First-principles data

The 108 O atoms in amorphous In-Ga oxide (In:Ga = 1:1) (defect-free, quenched sample 5) was studied in r2SCAN (remark: not checked against measurements; a learned potential made the glass), where its one-sigma scatter of initial-state 1s BE shifts among O atoms equals 0.39 eV, its most negative deviation of the initial-state oxygen 1s binding energy from its mean equals -1.20 eV and its maximum initial-state O 1s binding-energy shift relative to the mean over these atoms equals 0.98 eV.
Within r2SCAN, the 102 O atoms in amorphous mixed oxide of indium, gallium and zinc in the atomic proportions 1:4:1 (defect-free, melt-quenched sample 7) (remark: not checked against measurements; a learned potential made the glass) is found to have a one-sigma scatter of initial-state 1s BE shifts among O atoms of 0.39 eV, a most negative deviation of the initial-state oxygen 1s binding energy from its mean of -0.88 eV and a maximum initial-state O 1s binding-energy shift relative to the mean over these atoms of 1.22 eV.